Calculated properties

(11-20)-oriented 180° domain wall in Zn0.750Cd0.250O with the wurtzite structure, a-plane (armchair) inversion domain boundary, one random occupation of 240 lattice sites by r2SCAN+rVV10 (remark: not checked against measurements) => E_DW 189 mJ/m², mean energy barrier for one-step propagation of a planar domain wall 119 mJ/m²
amorphous Si3N4, surface groups: 4.3 NH2/nm² + 4.3 NH/nm², reaction [C2H3O2]* + MoO2Cl2 → Cl* + [C2H3O2]MoO2Cl at a full inhibitor layer of acetic acid (bound by AcOH + NH2* → C2H3O2* + NH3; 4.3 per nm²), less one molecule per cell,, surface cell area 1.16 nm² by r2SCAN+rVV10 (remark: not checked against measurements; from a constrained structure, not a true saddle; its edge-sharing tetrahedra may be unusually reactive; one patch of a glass that a learned potential made; the slab has a lower form) => E_TS − E(separated reactants) 0.61 eV, activation barrier relative to the adsorbed state 1.92 eV
one Re adatom on a free-standing one-layer h-BN sheet with a single B vacancy whose 3 rim atoms are O in place of the host atoms by r2SCAN+rVV10 (remark: not checked against measurements; the top is a crossing of two electronic states; a trap on the path costs more to leave; assumes that the spin changes freely) => cross-layer diffusion barrier starting at the landing site 1.80 eV
the gas-phase dissociative ionization e⁻ + IrCl(PF3)2 → Ir(PF3)2⁺ + Cl + 2 e⁻ by B2GP-PLYP-D3(BJ)//ωB97X-D3(BJ) (remark: not checked against measurements) => thermodynamic threshold (T = 0 K) 12.05 eV
Cu(100), with half a layer of Cl in fourfold hollows (c(2×2)), reaction Cl* + H2 → H* + HCl, 1.01 nm² surface unit cell, gas-phase pressure of 10 Pa by transition-state theory on rev-vdW-DF2//r2SCAN+rVV10 (remark: r2SCAN+rVV10 missed its lab check on barriers) => Arrhenius E_a of the reaction from the adsorbed state at 250 °C 1.27 eV, base-10 logarithm of the unimolecular rate constant from the adsorbed state in s⁻¹ at 250 °C -3.2, common logarithm of the rate coefficient for the reverse process (per second) at 250 °C 4.9, log10 of the reactive sticking probability at 250 °C -15.2
[NiF2(H2O)4] in water, octahedral, S = 1 by B3LYP-D4/C-PCM with no outer waters => O–H bond length for the most positively charged H 0.971 Å, zero-point energy 264.1 kJ/mol, coordination number of Ni 6
N/Ti-terminated TiN(100) with adsorbed TiF3 by RPBE//rev-vdW-DF2 (remark: the same calculation in rev-vdW-DF2 missed its lab check on binding energies) => harmonic-oscillator adsorption free energy at 10 Pa, 200 °C -0.09 eV, harmonic-oscillator adsorption free energy at 10 Pa, 300 °C 0.19 eV, harmonic-oscillator adsorption free energy at 10 Pa, 400 °C 0.46 eV
interstitially incorporated Ba in amorphous Al2O3, q = +2 e, averaged over the simulation cells by DD-PBE0 on r2SCAN geometries (remark: not checked against measurements; a learned potential made the glass; a lower path may be missing) => diffusion barrier for 10 Å of travel starting at the global-minimum site 5.46 eV
amorphous InGaZnO4, H atom (neighbours In at 1.79 Å (which has 5 O), In at 1.79 Å (5 O); nearest O at 2.45 and 2.49 Å) at interstitial H (charge -1; as H on metal; nearest metals In at 1.8 Å, In at 1.8 Å, Ga at 2.7 Å, Ga at 3.1 Å and In at 3.2 Å) by DFT-r2SCAN (remark: such values missed their lab check, which had only other elements; a learned potential made the glass; usually not the lowest form at this charge) => quadrupolar coupling C_Q(²H) 0.105 MHz, EFG asymmetry parameter η 0.04
amorphous In-Ga-Zn oxide (In:Ga:Zn = 5:1:6), O atom (bonded to 2 In, 1 Ga and 1 Zn; 2.75 Å from the defect) at interstitial H (charge -1; as H on metal; nearest metals In at 1.9 Å, In at 2.0 Å, In at 2.2 Å, Zn at 2.9 Å and In at 3.5 Å) by LAK on r2SCAN geometries (remark: such values missed their lab check; a learned potential made the glass; usually not the lowest form at this charge; includes a lasting rearrangement of the glass) => ¹⁷O C_Q 1.89 MHz
CH3I adsorbed on Si/Ti-terminated Ti5Si3(0001) by r2SCAN+rVV10//rev-vdW-DF2 (remark: the same calculation in rev-vdW-DF2 missed its lab check; run without spin, with rev-vdW-DF2's change with spin added; the program warned about an electronic state; some starts fell apart, so it may be short-lived) => ΔE_ads (negative for stable adsorption) -1.28 eV, ΔE_f (vs. CH4(g), HI(g), H2(g)) -0.55 eV
gas-phase reaction Si(CH3)3(OCH3) + SiH(NH2)3 → SiH(CH3)3 + Si(NH2)3(OCH3), second reactant: a molecular model of a hydride on nitride; surface modeled: silicon nitride by transition-state theory with Eckart tunneling on PW6B95-D3(BJ)//ωB97X-D3(BJ) (remark: not checked against measurements) => decadic logarithm of the reaction rate constant in cm³ per molecule per second at 100 °C in the high-pressure limit -30.8, decadic logarithm of the reaction rate constant in cm³ per molecule per second at 200 °C in the high-pressure limit -27.7, decadic logarithm of the reaction rate constant in cm³ per molecule per second at 300 °C in the high-pressure limit -25.7, decadic logarithm of the reaction rate constant in cm³ per molecule per second at 400 °C in the high-pressure limit -24.3
monoclinic ZrO2 in P21/c, Mg on Zr's site next to a vacancy of O, charge 0, on the O site with 3 Zr at 2.05 to 2.16 Å, atom: Mg with 6 O at 2.03 to 2.28 Å, part of the defect by PBEsol ΔSCF on r2SCAN geometries (remark: such values missed their lab check, which had only other elements; the frozen core may make Mg's shifts 10 to 20% too large) => ΔE_B(Mg 2p) relative to Mg_Zr (q = -2) 0.38 eV
interstitial O at the coincidence interface of RhAl(110) with O-terminated α-quartz SiO2(0001), minimum-energy interstitial site, 1 solute atom/1.25 nm², supercell matching 10:6 surface cells, rotation θ = 0°, ε(SiO2) = 0.9%, -1.1% by DFT-r2SCAN (remark: not checked against measurements; an idealized interface, with no sites tried inside the SiO2; the partner has distorted) => ΔE_seg (bulk interstitial reference in RhAl, negative = segregation favored) -2.89 eV
As-for-In substitution in a freestanding monolayer of InSe by dielectric-dependent range-separated hybrid r2SCAN (remark: a charge is only barely stable; such values missed their lab check) => (-2/-1) charge transition level above the VBM 3.16 eV, (-2/-1) charge transition level below the CBM 0.01 eV, (-1/-2) transition level referenced to vacuum -3.78 eV
bare CoSi2(111), ending in a Si-Co-Si trilayer, C atom (bonded to O and 2 C, and to Si of the surface) of intact adsorbed acetone, coverage 0.91 per nm² by r2SCAN ΔSCF on r2SCAN+rVV10 geometries (remark: its lab check passed, but had no case like this; a bond of the surface opens) => BE(C 1s) relative to the Fermi edge with single-line experimental calibration 285.06 eV